DFT results

A neutral K vacancy in KYO2 in P63/mmc (32-atom cell) was studied in DFT (PBEsol), where its average outward displacement of the defect's nearest neighbors equals 0.096 Å and its largest displacement of a host atom equals 0.097 Å. Within r²SCAN+D4, hexagonal Te$_{2}$Se in P6$_{3}$mc (remark: doubtful) is found to have a harmonic average of the effective mass of holes over crystal directions of 0.301 m_e.